crystal & system & method & remark & result \\
\hline
bare ruthenium(0001) & reaction MoO2(acac)2 → MoO(acac)2* + O* (MoO2(acac)2 = bis(acetylacetonato)dioxomolybdenum), cell footprint 1.57 nm², gas pressure set to 10 Pa & transition-state theory on r2SCAN+rVV10 & this method missed its lab check on sticking probabilities; a bond of the adsorbed molecule is much longer than in the gas; an unconfirmed saddle; other bonds change too; the product can fall back, so it assumes a further step that takes 1 s; with estimated vibrations & log10 of net reaction events per site per second at 150 °C, disregarding competing reactions 1.9; log10 of net reaction events per site per second at 250 °C, disregarding competing reactions 1.5; log10 of net reaction events per site per second at 350 °C, disregarding competing reactions 1.3; log10 of net reaction events per site per second at 450 °C, disregarding competing reactions 1.2 \\
amorphous SiO2 with 4.1 OH per nm² & reaction O-[C10H23Si]* + MoCl5 → O-MoCl4* + [C10H23Si]Cl at a full inhibitor layer of (dimethylamino)dimethyl(octyl)silane (bound by SiMe2(nOct)(NMe2) + H* → SiC10H23* + C2H7N; 2.8 per nm²), 1.45 nm² cell & r2SCAN+rVV10 & one patch of a glass that a learned potential made; the slab has a lower form & d_TS(Si–Cl), reacting atoms 2.49 Å; d_TS(Mo–O), reacting atoms 2.21 Å; d_TS(Si–O), reacting atoms 2.06 Å; d_TS(Mo–Cl), reacting atoms 2.38 Å \\